Computed values

compound & symmetry & system & method & ionisation energy [eV] \\
\hline
(1 0 0)-oriented ordered AlP0.5As0.5 surface & No. 29 & t_film = 3.4 Å & PBEsol & 5.8 \\